Within PBEsol, the Ba_Ca defect (20-fold site) in rhombohedral Ca-Pt-Ni compound Ca3PtNi8 (space group R-3m) (1 in 9) (remark: doubtful: it relaxed to a cell whose proportions differ from the given one's by over 8%) is found to have a substitutional energy of 1.10 eV.